Calculated properties

α-cristobalite SiO2(101) with 4.9 single silanols per nm², reaction O-TaCl4* + AlEt3 → O-TaEtCl3* + AlEt2Cl (ligand swap with a co-reactant; following O-H* + TaCl5 → O-TaCl4* + HCl; the grafted Ta is bonded to one O and one OH of the surface), 1.63 nm² cell by HSE06-D3(BJ)//r2SCAN+rVV10 with a ωB97M-V cluster correction (remark: not checked against measurements; a lower path may exist) → ΔETS with reactants at infinite separation as reference -0.99 eV, activation energy of the reverse reaction starting from the adsorbed products 0.89 eV, overall energy barrier including desorption (largest rise from any state to a later one) 1.48 eV
monoclinic hafnium(IV) oxide, zirconium–tantalum defect pair (Zr_Hf–Ta_Hf), charge 0, spin 1/2, about C1 symmetry, nucleus: Zr with 7 O at 2.04 to 2.28 Å, part of the defect, 3.4 Å from the atom with the most spin by hybrid DFT (HSE06) → Voronoi spin population of the atom 0.017 electrons, local s-channel spin population (PAW-sphere projection) 0.001 electrons, d-orbital spin population in the atom's PAW sphere 0.012 electrons
chromium at the (11-21)[1-100] symmetric tilt grain boundary in hcp ruthenium, one solute atom per 0.84 nm² by RPBE (remark: only its sign in r2SCAN was checked against measurements) → Rice-Wang embrittlement energy per solute atom, signed negative for embrittlers and positive for cohesion enhancers, solute at its lowest-energy site on either fracture surface -0.06 eV
substrate-free ZrO₂ film 6 cation layers thick, cut parallel to the (101) plane of the tetragonal P42/nmc crystal, indexed on a 3.6 × 3.6 × 5.2 Å cell, bare, doped with 1 Ba for Zr and 1 O vacancy per 45 Å² cell, dopants in the outermost cation layer by r2SCAN on r2SCAN+rVV10 geometries (remark: not checked against measurements) → ΔE_sol per Ba, B1 BaO → m-ZrO₂ -1.780 eV per Ba, change in vacuum-level offset upon doping (face nearer the dopants minus far face) -1.24 eV
gaseous MnCp(CO)2(N2)⁺, doublet, cation of: dicarbonyl(cyclopentadienyl)(dinitrogen)manganese by ωB97X-D3(BJ) → widest C–Mn–N angle 96 °, angle between the Mn–Cp centroid vector and the Mn–N bond 126 °
Ga3AlP4 (P-43m), Cu on Ga's site, an ordered alloy by hybrid DFT (HSE06) (remark: less sure for a partly filled d or f shell; this method missed its lab check) → (0/-1) defect level above the top of the valence band 0.47 eV, (0/-1) defect level below the bottom of the conduction band 1.81 eV, (-1/-2) defect level above the top of the valence band 0.99 eV, (-1/-2) defect level below the bottom of the conduction band 1.29 eV
β-Si3N4(0001) with 6.0 OH and 6.0 NH per nm², etch step (*N)2(*NH)SiF + HF(g) → (*N)2SiF2···*NH2 (HF adding across the Si-N back bond (to *NH)), 1.50 nm² cell by HSE06-D3(BJ)//r2SCAN+rVV10 (remark: not checked against measurements; the surface is metastable, as it has a lower form) → reactant adsorption energy (negative if bound) -0.56 eV
amorphous multicomponent oxide with In, Ga and Zn cations in a mole ratio of 2:1:1, nearest metal to an H on metal at interstitial H (charge -1) by r2SCAN ΔSCF (remark: not checked against measurements; a learned potential made the glass; without the cell's charged background, about 0.2 eV higher per unit of positive charge; some sites include a lasting rearrangement of the glass; most sites probably have a lower form) → Ga 2p binding energy minus its mean value in the defect-free film (averaged over 8 Ga sites) -0.13 eV, minimum Ga 2p core-level shift (CLS) across 8 Ga sites, referenced to the mean Ga binding energy in the defect-free film -0.83 eV, XPS binding-energy shift of Ga 2p from the gallium average in the defect-free film (highest value among 8 sites where the probed atom is Ga) 0.28 eV
rutile (titanium(IV) oxide), cobalt atom occupying a titanium lattice site (Co_Ti), charge +2, spin 3/2, about Cs symmetry, nucleus: Co with 6 O at 1.81 to 1.91 Å, part of the defect, 1.83 Å from the atom with the most spin by DD-PBE0 on HSE06 geometries (remark: a lower, rearranged state exists) → Voronoi spin population of the atom 0.624 electrons
zero-bias MIM junction of FE HfO₂(111) (Pca2_1) with Ru(0001) on both sides, 6 cation planes thick, hcp Ru strained to fit the film, abrupt single-domain model, polarization counted from cubic fluorite, with 1 O added for each outermost cation at its top interface, polarized away from the top interface by RPBE on r2SCAN+rVV10 geometries (remark: not checked against measurements) → change in electron barrier height at the top interface relative to the stoichiometric interface 0.77 eV
reaction of [Bi(NH₃)₃(H₂O)₅]³⁺ with NH₃ in water to yield [Bi(NH₃)₄(H₂O)₄]³⁺ and H₂O by ωB97M-V/SMD//B3LYP-D4 with 12 explicit outer waters plus a DLPNO-CCSD(T) correction found without them (remark: the same calculation in ωB97M-V/SMD missed its lab check; the method's mean absolute error on like measurements is 2.3 log units) → log10 of the complex formation constant at 25 °C 4.8
CaMgSi₂O₆ with an amorphous structure, reaction Si-O + NH3 → Si-NH2 + H-O of one molecule with one Si-O bond, at one 1.68 Å bond picked as typical, with the attacked Si bonded to 4 O, and the leaving O to 2 Si and 1 Mg at angles of 96° and 126° to the bond by transition-state theory on r2SCAN+rVV10 (remark: not checked against measurements; a learned potential made the glass; other bonds change too; may be several orders of magnitude too high; the search is unsure in glasses with a metal; includes the molecule's move from another atom, where it may react more easily; rough, as the saddle's unstable mode wasn't resolved; no tunnelling or back reaction) → log10 of the reaction rate constant k in s⁻¹ at 25 °C, starting from the molecular precursor state beside the bond -1.5
near-interface Si dangling bond backed by three Si, HfSiO₄ on Si(001), 0.6 Å into the Si from interface 1, the upper (001) face of Si against HfSiO4, total charge 0, reaction: Si-H → bare Si + H on a nearby anion by DFT (r2SCAN) (remark: one path at one site in one model; the end is hardly a minimum; the same calculation in HSE06 missed its lab check) → Ea,rev 0.04 eV, energy of reaction (final minus initial state) 1.86 eV
solid Hf(C6H10NO)2(NEt2)2 (C6H10NO has SMILES CN=C(C)C=C(C)[O-]), molecular crystal, space group C2/c, 2 formula units per primitive cell, hypothetical packing copied from the Zr analogue by PBE0-D4//rev-vdW-DF2 (remark: the same calculation in rev-vdW-DF2 missed its lab check on differences between like compounds) → enthalpy change on sublimation at 298 K 108.4 kJ/mol
the gas-phase ligand exchange ScCl3 + Ga(CH3)3 → Sc(CH3)Cl2 + Ga(CH3)2Cl by PBE0-D3(BJ)//ωB97X-D3(BJ) (remark: not checked against measurements) → H(products) − H(reactants) at 298 K 65.3 kJ/mol
(0001) face of 4H-SiC fully covered with OH, one on each surface Si atom, ordered monolayer of the silanetriol C11H26O3Si (O-H* + R-Si(OH)3 → O-Si(OH)2R* + H2O, R = undecyl) by BEEF-vdW on rev-vdW-DF2 geometries (remark: this kind of calculation missed its lab check; on the hexagonally stacked one of this polytype's two terraces; the silanes aren't cross-linked) → optimal packing density among 3.49, 4.07 and 4.88 (lowest energy per molecule) 3.49 molecules/nm²
amorphous In-Ga oxide (In:Ga = 1:5), O atom (bonded to 2 In and 1 Ga; to 1 In and 2 Ga without the defect; 2.45 Å from the defect) at interstitial H (charge -1; as H on metal; nearest metals Ga at 1.5 Å, In at 2.5 Å, Ga at 2.8 Å, Ga at 2.9 Å and Ga at 3.2 Å) by DFT (r2SCAN) (remark: such values missed their lab check; a learned potential made the glass; usually not the lowest form at this charge) → nuclear quadrupole coupling constant C_Q of ¹⁷O 5.80 MHz, ηQ 0.76
amorphous multicomponent oxide with In, Ga and Zn cations in a mole ratio of 1:4:1, Ga atom (bonded to 4 O; 3.39 Å from the defect) at an O vacancy holding one H (charge -1; as H on metal; the missing O was bonded to 1 In and 2 Ga; nearest metals Ga at 1.8 Å, Ga at 2.0 Å, In at 2.5 Å, Zn at 3.3 Å and Ga at 3.4 Å) by DFT (r2SCAN) (remark: not checked against measurements; a learned potential made the glass; it may ionize in a larger cell; metals trap two of the electrons, and in HSE06 such forms are almost never as stable as charge +1; without the cell's charged background, about 0.2 eV higher per unit of positive charge; with the core hole its sign may differ) → Ga 1s binding energy shift in the initial-state approximation, relative to the Ga mean in the pristine film -0.20 eV, ΔEB(Ga 1s, initial state) with respect to the same site in the defect-free cell -0.05 eV
sapphire (aluminum(III) oxide), yttrium–fluorine defect pair (Y_Al–F_O), charge 0, spin 1/2, about C1 symmetry, nucleus: Al with 5 O at 1.78 to 2.11 Å, 2.73 Å from the atom with the most spin by hybrid DFT (HSE06) (remark: this charge is never the stable one; the isotropic part lacks core polarization) → smallest-magnitude principal value of the ²⁷Al hyperfine tensor 689 MHz, intermediate-magnitude principal value of the ²⁷Al hyperfine tensor 690 MHz, largest-magnitude principal value of the ²⁷Al hyperfine tensor 787 MHz
2H-WS2 (P63/mmc), Ta on W's site by hybrid DFT (HSE06) (remark: spin-orbit coupling matters here, and is left out; may be too deep; less sure for a partly filled d or f shell; this method missed its lab check) → (0/-1) defect level above the top of the valence band 0.11 eV
amorphous InZnO_x (In/Zn = 2/1), O atom (bonded to 4 In; 3.04 Å from the defect) at an O vacancy (charge +2; the missing O was bonded to 3 In; nearest metals In at 2.0 Å, In at 2.0 Å, In at 2.2 Å, In at 3.4 Å and In at 3.4 Å) by DFT (r2SCAN) (remark: not checked against measurements; a learned potential made the glass; without the cell's charged background, about 0.2 eV higher per unit of positive charge; with the core hole its sign may differ) → O 1s binding energy shift in the initial-state approximation, relative to the O mean in the pristine film -0.06 eV, ΔEB(O 1s, initial state) with respect to the same site in the defect-free cell -0.03 eV
tetragonal germanium(IV) oxide, hydrogen–silicon defect pair (Hᵢ–Si_Ge), charge +1, Cs symmetry, local vibrational mode: the 2nd highest of 4, a bend or wag of H across its bond to O by PBEsol at r2SCAN's lattice → vibrational frequency in the harmonic approximation 1239 cm-1
amorphous multicomponent oxide with In, Ga and Zn cations in a mole ratio of 1:3:2, O atom (bonded to 2 Ga and 1 Zn; 3.53 Å from the defect) at an O vacancy (charge 0; the missing O was bonded to 1 In, 2 Ga and 1 Zn; nearest metals In at 1.6 Å, Ga at 2.0 Å, Zn at 2.1 Å, Ga at 2.2 Å and Zn at 3.6 Å) by DFT (r2SCAN) (remark: not checked against measurements; a learned potential made the glass; with the core hole its sign may differ) → O 1s binding energy shift in the initial-state approximation, relative to the O mean in the pristine film 0.07 eV, ΔEB(O 1s, initial state) with respect to the same site in the defect-free cell 0.02 eV
clean aluminum (111) surface, ordered monolayer of the thiol C12H10S (R-SH → RS* + ½ H2, R = biphenyl-4-yl) by BEEF-vdW on rev-vdW-DF2 geometries (remark: this kind of calculation missed its lab check) → optimal packing density among 3.63, 4.15 and 4.84 (lowest energy per molecule) 3.63 molecules/nm²